Computed values

* SrIrIn2Ga2 [Pmma], neutral Ir interstitial, 24-atom cell: BLYP density of states within about 0.4 eV of the Fermi level 0.231 states/eV per atom
* tetragonal Y2Pt4InGa3 [P-4m2], neutral Y antisite on the Ga site (YGa) (8-fold site), periodic cell with 30 atoms: HSE06 density of states within about 0.4 eV of the Fermi level 0.400 states/eV per atom
* orthorhombic Au5Ag6Sn [Immm]: r²SCAN+SOC density of states within about 0.4 eV of the Fermi level 0.279 states/eV per atom
* tetragonal LaTi2Rh2 [I4/mmm], neutral La antisite on the Ti site (LaTi), periodic cell with 25 atoms: HISS density of states within about 0.4 eV of the Fermi level 0.692 states/eV per atom
* trigonal Mg6RhIn2 [P31m], Cd incorporated on the In sublattice (CdIn), substituted fraction x = 1/12: HSE12 (remark: doubtful) density of states within about 0.4 eV of the Fermi level 0.298 states/eV per atom
* rhombohedral CrSnO2 [R-3m]: LDA density of states within about 0.4 eV of the Fermi level 0.201 states/eV per atom, spin polarisation near the Fermi level 36.38 %, largest spin moment on one atom 2.827 μB
* In6AsSb5 [P4mm]: r2SCAN density of states within about 0.4 eV of the Fermi level 0.386 states/eV per atom
* tetragonal Sr2AgCu3Sb4 [P-4m2]: r²SCAN+SOC density of states within about 0.4 eV of the Fermi level 0.300 states/eV per atom
* tetragonal Ti2Ag [I4/mmm], Pt incorporated on the Ti sublattice (PtTi), substituted fraction x = 1/18: HISS density of states within about 0.4 eV of the Fermi level 0.475 states/eV per atom
* monoclinic Ir2Ga [P2/m]: PBEsol density of states within about 0.4 eV of the Fermi level 0.568 states/eV per atom
* hexagonal Zr3Nb2MoN6 [P-6m2]: r²SCAN+SOC density of states within about 0.4 eV of the Fermi level 0.430 states/eV per atom
* hexagonal Zr3Ti3CoSe2 [P-62m]: HSE06 density of states within about 0.4 eV of the Fermi level 0.496 states/eV per atom, shear modulus (Hill average) 87.66 GPa, Young's modulus (Hill average) 218.6 GPa, elastic constant C11 242.0 GPa, elastic constant C12 87.97 GPa, elastic constant C13 95.99 GPa
* tetragonal WRu4Al3 [I4/mmm]: r²SCAN+D3(BJ) density of states within about 0.4 eV of the Fermi level 0.335 states/eV per atom
* tetragonal WPdNi2Ge2 [P4mm]: PBEsol density of states within about 0.4 eV of the Fermi level 0.708 states/eV per atom
* hexagonal Zr2BTe [P63/mmc], neutral Te vacancy (VTe), periodic cell with 32 atoms: rev-vdW-DF2 density of states within about 0.4 eV of the Fermi level 0.529 states/eV per atom
* hexagonal Sc3Pd2NiSn3 [P-62m], neutral Sn antisite on the Pd site (SnPd), periodic cell with 27 atoms: HSE06 density of states within about 0.4 eV of the Fermi level 0.350 states/eV per atom